Computed values

P substituting for Al at the Σ3 (112)[1-10] symmetric tilt grain boundary in CsCl-type RuAl, one solute atom per 0.87 nm²; r2SCAN (remark: not checked against measurements; the host has moments that may be an artifact); segregation energy from a substitutional site in bulk RuAl (negative if bound) (most stable site) 0.06 eV